Simulation summary

Ba2SiS4 (space group P21/m) by r2SCAN+rVV10 → net magnetization 0.00 μB per atom
HfGeO4 (space group P1, No. 1) by r2SCAN → depth of the electron polaron state below the conduction band minimum 2.56 eV, self-trapping energy EST for electrons 1.16 eV, electron self-trapping energy at a metal or metalloid site 1.16 eV
ScTaRe3Al (space group P6_3mc, No. 186) by r2SCAN → average volume per atom 16.4 Å^3/atom
Hf2Zr2MoC5 (space group C2/m, No. 12) by r2SCAN → density ρ 9.48 g cm⁻³, signed distance to the hull of all other phases (positive above) 65 meV/atom, atomization energy per atom 7.59 eV/atom, N(EF) 0.28 per eV per atom
FeAl (space group Imma), (103) surface by r2SCAN → electron work function 3.72 eV
Ta7O13N3 (space group R3m, No. 160), (02-21) face by r2SCAN → surface energy per unit area 0.46 J/m^2
Ni6Ga2O9 (space group P-31m, No. 162) by HSE06 → formation energy from the elements -1.57 eV/atom
TiSn6O8 (space group F-43m) by DD-r2SCANH with spin-orbit coupling → calculated energy gap 3.03 eV
Mn3InB (space group Pm-3m) by r2SCAN → formation energy from the elements -0.15 eV/atom
Zn2SiS4 (space group I-4, No. 82) by r2SCAN → ε∞ (r2SCAN) 5.33
IrIn31Sb32 (space group Cm, No. 8), (010) face by r2SCAN → r2SCAN energy change on adsorption of CH4 without dissociation -0.21 eV
ordered TiRu2Sn0.5Ge0.5 (space group I4_1/amd, No. 141) by r2SCAN → formation energy from the elements -0.69 eV/atom
Cu2W4O13 (space group P-1) by HSE06 → calculated energy gap 1.58 eV
Ba2AsF (space group P21/c) by DD-RSH-CAM → calculated Eg (DD-RSH-CAM) 2.30 eV
CuMgHgAlTe4 (space group I-4, No. 82) by r2SCAN → K0 46 GPa
BiZnReO6 (space group P2_12_12, No. 18) by HSE06 → calculated energy gap 2.94 eV
MnVO2 (space group R-3m, No. 166), (10-17) face by r2SCAN+U → surface energy per unit area 1.24 J/m^2
RbNaGe2O5 (space group Pna21), (101) surface by r2SCAN → surface energy per unit area 0.66 J/m^2
ordered Na1.5Li1.5NbF6 (space group Ia-3d, No. 230) by HSE06 → calculated energy gap 2.26 eV
CoPdSn2Te2 (space group Pca2_1, No. 29) by r2SCAN → net magnetization 0.00 μB per atom
Cu2CdGeO4 (space group C2/c, No. 15) by r2SCAN → formation energy from the elements -1.17 eV/atom
PbHg6In8Te20 (space group I-4, No. 82) by r2SCAN+rVV10 → formation energy from the elements -0.32 eV/atom
Ag4Hg4V3O12(AsO4) (space group C2, No. 5) by HSE06 → calculated band gap with SOC 2.62 eV
BeSi2B2 (space group P63mc) by r2SCAN → net magnetization 0.00 μB per atom
HfCl4 (space group P2/c, No. 13) by G0W0 from r2SCAN (with r2SCAN's spin-orbit coupling added) → minimum vertical band gap from one-shot GW with spin-orbit coupling 6.67 eV, calculated G0W0+SOC direct–fundamental gap difference 0.04 eV
Y5In4 (space group Pnma, No. 62) by r2SCAN → elastic shear modulus 30 GPa, Young's modulus of elasticity 76 GPa
Al2GeTe2 (space group P3m1, No. 156) by r2SCAN+rVV10 → average volume per atom 29.4 Å^3/atom
Ba3Au2Se2 (space group I2_13, No. 199) by r2SCAN → average volume per atom 32.9 Å^3/atom
CaZnSiO4 (space group Pnma, No. 62) by HSEsol → average volume per atom 12.0 Å^3/atom
Mg3Cr2O9 (space group Cmcm) by r2SCAN → average volume per atom 13.8 Å^3/atom
Cs4Mo4(NSO3)(SO4)7 (space group P1) by r2SCAN+U → density ρ 3.66 g cm⁻³, signed distance to the hull of all other phases (positive above) 36 meV/atom
Sc2GeSe (space group R-3m, No. 166) by r2SCAN → net magnetization 0.00 μB per atom